First-principles data

formula & case & functional & net spin on all the Na atoms [electrons] & net spin on all the O atoms [electrons] & net spin on all the S atoms [electrons] & net spin on all the Si atoms [electrons] \\
\hline
alpha-quartz SiO2 & complex of an interstitial Na atom and a substitutional S impurity at the O site, defect charge 0, electron spin 1/2, point symmetry ~C1 & r²SCAN on HSE06 geometries & 0.00 & 0.34 & 0.03 & 0.63 \\